DFT results

Formula; Space group; Case; Theory; Remark; Hole conductivity effective mass (directional harmonic mean) [m0]
trigonal ScCu₂GaO₄; P-3m1, no. 164; +1.5% biaxial strain parallel to (0001); GGA-PBEsol; doubtful; 2.131